{"compound": "SnHfNb2S8", "space_group": "P2/m", "system": "neutral Sn-on-S antisite (next to 1 Nb and 2 Sn), 24-atom cell", "method": "r2SCAN+D3(BJ)", "near-Fermi-level density of states (DOS, window half-width ≈ 0.4 eV) [states/eV per atom]": 0.336}
{"compound": "Nb₆SnGeC₂", "space_group": "Amm2, #38", "method": "vdW-DF", "near-Fermi-level density of states (DOS, window half-width ≈ 0.4 eV) [states/eV per atom]": 0.517}
{"compound": "Ir₂B₃", "space_group": "P6₃/mmc, #194", "system": "neutral Oᵢ, 70-atom cell", "method": "vdW-DF3-opt1", "remark": "doubtful: the cells may differ in a second way, such as a distortion that only some of them made, so their differences needn't come from the stated change", "near-Fermi-level density of states (DOS, window half-width ≈ 0.4 eV) [states/eV per atom]": 0.204}
{"compound": "hexagonal magnesium diboride", "method": "LAK", "near-Fermi-level density of states (DOS, window half-width ≈ 0.4 eV) [states/eV per atom]": 0.194}
{"compound": "Nb10Si7", "space_group": "P-31m", "method": "DFT (LDA)", "near-Fermi-level density of states (DOS, window half-width ≈ 0.4 eV) [states/eV per atom]": 0.507}
{"compound": "YNb₃Fe₈", "space_group": "P3m1, #156", "system": "neutral Nᵢ, 36-atom cell", "method": "DFT (r2SCAN)", "near-Fermi-level density of states (DOS, window half-width ≈ 0.4 eV) [states/eV per atom]": 0.769, "DOS spin polarization near E_F [%]": 13.34, "cell spin magnetic moment [μB]": 49.2, "highest spin magnetic moment among all atomic sites [μB]": 2.697}
{"compound": "Sr₂PbGe₂", "space_group": "Cmmm, #65", "method": "r2SCAN+rVV10", "near-Fermi-level density of states (DOS, window half-width ≈ 0.4 eV) [states/eV per atom]": 0.350}
{"compound": "La₄Si₃", "space_group": "I4̄3d, #220", "system": "neutral V_Si, 28-atom cell", "method": "HSEsol", "near-Fermi-level density of states (DOS, window half-width ≈ 0.4 eV) [states/eV per atom]": 0.583}
{"compound": "Sc₃Rh₂Ag", "space_group": "P4/mmm, #123", "system": "neutral V_Rh, 24-atom cell", "method": "hybrid DFT (HSE06)", "near-Fermi-level density of states (DOS, window half-width ≈ 0.4 eV) [states/eV per atom]": 0.521}
{"compound": "TaSn₃S₈", "space_group": "P3̄m1, #164", "method": "r2SCAN+D3(BJ)", "near-Fermi-level density of states (DOS, window half-width ≈ 0.4 eV) [states/eV per atom]": 0.175}
{"compound": "ScRhCoSi2", "space_group": "I-4m2", "method": "WC", "near-Fermi-level density of states (DOS, window half-width ≈ 0.4 eV) [states/eV per atom]": 0.512}
{"compound": "LaYIr2P2O2", "space_group": "P4mm", "method": "vdW-DF-cx", "near-Fermi-level density of states (DOS, window half-width ≈ 0.4 eV) [states/eV per atom]": 0.359}
{"compound": "CsCuAs", "space_group": "C2/m", "method": "DFT-PBEsol", "near-Fermi-level density of states (DOS, window half-width ≈ 0.4 eV) [states/eV per atom]": 0.622}
{"compound": "Ta₂PtGe₂", "space_group": "C2/m, #12", "method": "vdW-DF3-opt2", "near-Fermi-level density of states (DOS, window half-width ≈ 0.4 eV) [states/eV per atom]": 0.379}
{"compound": "Cu₂GeS₃ (copper germanium sulfide)", "space_group": "Imm2, #44", "system": "Sn_Ge, 1 in 5", "method": "vdW-DF2", "near-Fermi-level density of states (DOS, window half-width ≈ 0.4 eV) [states/eV per atom]": 0.139}
{"compound": "SrW4O12", "space_group": "Im-3m", "system": "neutral W vacancy, 34-atom cell", "method": "DFT-PBEsol", "near-Fermi-level density of states (DOS, window half-width ≈ 0.4 eV) [states/eV per atom]": 0.357}